Computed values

revTPSS gives Li2TaNbO6 [Amm2] (-0.5% biaxial strain in the (001) plane) a ΔE vs. the undeformed cell of 0.360 meV per atom and a mean biaxial stress (tension positive) of -0.684 GPa.
PBE0-1/3 predicts that MgInAlTe4 [I-4] has a theoretical smallest direct gap of 3.484 eV.
PBEsol predicts that InGa3As4 [Pmm2] (+1% biaxial strain in the (010) plane, other dimensions held) has a ΔE vs. the undeformed cell of 2.209 meV per atom and a mean biaxial stress (tension positive) of 1.393 GPa.
r2SCAN predicts that YTeH [P-6m2] (-2.4% uniaxial strain along [0001]) has an average transverse strain of 0.538 %.
evGW0@PBEsol gives Rb2LiIrO6 [Fm-3m] a theoretical smallest direct gap of 1.554 eV and a median energy of optical transitions of 3.159 eV.
PBEsol predicts that LaAl4AgS8 [R3m] has a static k value of 16.
r²SCAN+rVV10 predicts that OsAu5 [Cmmm] has an electronic density of states near the Fermi level (within about 0.2 eV) of 0.679 states/eV per atom.
PET-OMat-S (machine-learned potential) gives aluminium sulphide [I41md] an average volume per atom of 25 Å3/atom.